Computed values

| formula | theory | remark | result |
|---|---|---|---|
| monolayer ZrS2 on Nb(100) | r²SCAN+rVV10 with HSE06 band edges | the sheet didn't stay whole; this method failed a lab check: a barrier's change between two contacts, against spectra | n-type Schottky barrier 0.617 eV; p-type Schottky barrier 1.37 eV |
| 1L-LaOCl/1L-WSSe | HSE06 with r²SCAN's spin-orbit shift | - | calculated Eg(WSSe) 1.90 eV; calculated Eg(LaOCl) 5.90 eV |